Within optB86b-vdW, a Pb_Tl center in CaTl2O4 in Cmcm, no. 63 (1 in every 12 substituted) is found to have a calculated gap between the highest occupied and lowest unoccupied levels of 0.000 eV.
A V_Sb^{×} center (site 3 of 7) in In2Ga5Sb7 in P1, no. 1 (supercell of 28 atoms) was studied in r2SCAN+D3(BJ), where its calculated gap between the highest occupied and lowest unoccupied levels equals 0.000 eV.
Within rev-vdW-DF2, a Pd_Si center in dimagnesium silicate in Cmc21, no. 36 (doped with 16.7% palladium) is found to have a calculated gap between the highest occupied and lowest unoccupied levels of 1.742 eV.
Within rVV10, a Hg_i^{×} center in CdHg2S2Se in C2, no. 5 (supercell of 24 atoms) is found to have a calculated gap between the highest occupied and lowest unoccupied levels of 0.073 eV.
Within HSE06, CdHg5S2Te4 in P3m1, no. 156 is found to have a calculated gap between the highest occupied and lowest unoccupied levels of 0.000 eV.
A Zn_Ta center in tantalum tetratelluride in C2/c, no. 15 (1 in every 6 substituted) was studied in HSE06, where its calculated gap between the highest occupied and lowest unoccupied levels equals 0.000 eV.
Within LDA, In6GaAs6Sb in P1, no. 1 is found to have a calculated gap between the highest occupied and lowest unoccupied levels of 0.000 eV.
Within RS-DDH, a V_La^{×} center in RbK2LaBr6 in R3, no. 146 (supercell of 40 atoms) is found to have a calculated gap between the highest occupied and lowest unoccupied levels of 3.748 eV, a total spin moment per cell of 3 μ_B and a largest local spin magnetic moment μ_spin of 0.456 μ_B.
A Cd_Sb center (8-fold site) in YbMnSb2 in P4/nmm, no. 129 (1 in every 16 substituted) was studied in r²SCAN, where its calculated gap between the highest occupied and lowest unoccupied levels equals 0.000 eV.
InGa3P3Sb in P3m1 was studied in r2SCAN+rVV10, where its calculated gap between the highest occupied and lowest unoccupied levels equals 0.000 eV.
Within r²SCAN, a V_Sb^{×} center (site 2 of 5) in ordered In0.125Ga0.875As0.375Sb0.625 in Pm, no. 6 (supercell of 32 atoms) is found to have a calculated gap between the highest occupied and lowest unoccupied levels of 0.000 eV.
A N_i^{×} center in ordered Sc0.4Ga0.2Al0.4N in Imm2, no. 44 (supercell of 50 atoms) was studied in HSE06, where its calculated gap between the highest occupied and lowest unoccupied levels equals 1.918 eV, its total spin moment per cell equals 1 μ_B and its largest local spin magnetic moment μ_spin equals 0.212 μ_B.
A Pt_Bi center in Ba2BiTaO6 in R-3, no. 148 (1 in every 4 substituted) was studied in LC-ωPBE, where its calculated gap between the highest occupied and lowest unoccupied levels equals 0.000 eV, its total spin moment per cell equals 1 μ_B and its largest local spin magnetic moment μ_spin equals 0.860 μ_B.
Within PBEsol+D3(BJ), an As_i^{×} center in zinc diarsenide in I4122, no. 98 (supercell of 24 atoms) is found to have a calculated gap between the highest occupied and lowest unoccupied levels of 0.000 eV.
ScPSe in P4/nmm, no. 129 was studied in WC, where its calculated gap between the highest occupied and lowest unoccupied levels equals 0.000 eV.
A V_Sb^{×} center (site 4 of 4) in InGa6As3Sb4 in Imm2, no. 44 (supercell of 28 atoms) was studied in rev-vdW-DF2, where its calculated gap between the highest occupied and lowest unoccupied levels equals 0.000 eV.
Within r2SCAN+rVV10, a Ti_In center (site 8 of 8) in ordered InP0.125As0.75Sb0.125 in Cm, no. 8 (1 in every 16 substituted) is found to have a calculated gap between the highest occupied and lowest unoccupied levels of 0.000 eV.
La substituting for Th in ThOI2 in R3m (1 in 7) was studied in HSE06+D3(BJ), where its calculated gap between the highest occupied and lowest unoccupied levels equals 0.000 eV.
Within MS-B86bl, a V_S^{×} center (site 3 of 3) in TiSn3S4Te4 in Cm, no. 8 (supercell of 24 atoms) is found to have a calculated gap between the highest occupied and lowest unoccupied levels of 0.050 eV.
As substituting for Se (site 2 of 5) in Cd7ZnSe5Te3 in Pm (1 in 10) was studied in r²SCAN, where its calculated gap between the highest occupied and lowest unoccupied levels equals 0.000 eV.
A B_Se center (site 3 of 3) in hafnium triselenide in P21/m, no. 11 (1 in every 24 substituted) was studied in r2SCAN+D3(BJ), where its calculated gap between the highest occupied and lowest unoccupied levels equals 0.000 eV.
A neutral Si interstitial in SnSi2As4 in P-42m (28-atom cell) was studied in HSE06, where its calculated gap between the highest occupied and lowest unoccupied levels equals 0.000 eV.
An Al_Si center (site 2 of 8) in SnGe2Si4 in C2, no. 5 (1 in every 16 substituted) was studied in r²SCAN, where its calculated gap between the highest occupied and lowest unoccupied levels equals 0.000 eV.
Within rVV10, a S_Te^{×} center (site 1 of 7) in ordered WS0.25Te1.75 in P3m1, no. 156 (supercell of 36 atoms) is found to have a calculated gap between the highest occupied and lowest unoccupied levels of 0.049 eV.
Within LDA, a Sb_Cu center in cuprite dicopper oxide (1 in every 16 substituted) is found to have a calculated gap between the highest occupied and lowest unoccupied levels of 0.000 eV.
A Ge_i^{×} center in Ge2Si9C in Cm, no. 8 (supercell of 36 atoms) was studied in optB88-vdW, where its calculated gap between the highest occupied and lowest unoccupied levels equals 0.136 eV.
Within DD-RSH-CAM, a V_O^{×} center (site 1 of 7) in Gd2CuS2Te2O14 in P-1, no. 2 (supercell of 42 atoms) is found to have a calculated gap between the highest occupied and lowest unoccupied levels of 6.462 eV, a total spin moment per cell of 30 μ_B and a largest local spin magnetic moment μ_spin of 6.991 μ_B.
Within LDA, a V_Mo^{×} center in magnesium molybdate in Cmcm, no. 63 (supercell of 36 atoms) is found to have a calculated gap between the highest occupied and lowest unoccupied levels of 0.049 eV.
A Hf_Ta center in Ta2Nb4VN7 in P-6m2, no. 187 (doped with 16.7% hafnium) was studied in r2SCAN+D3(BJ), where its calculated gap between the highest occupied and lowest unoccupied levels equals 0.000 eV.
Within r2SCAN+SOC, Nb3Al2C in P4132, no. 213 is found to have a calculated gap between the highest occupied and lowest unoccupied levels of 0.000 eV.
Within HSE06, a V_Sr^{×} center in Cs2SrMgBi2 in P-4m2, no. 115 (supercell of 24 atoms) is found to have a calculated gap between the highest occupied and lowest unoccupied levels of 0.000 eV, a total spin moment per cell of 2 μ_B and a largest local spin magnetic moment μ_spin of 0.265 μ_B.
Cd3Hg3S5Te in P3m1, no. 156 was studied in LDA, where its calculated gap between the highest occupied and lowest unoccupied levels equals 0.000 eV.